Within WC, the neutral v$_\text{Si}$ defect in trigonal SiAl$_{2}$ (space group #164) (27-site supercell, μ_Al at the Al-rich limit) is found to have a defect formation enthalpy ΔH$_{f}$ of 0.15 eV.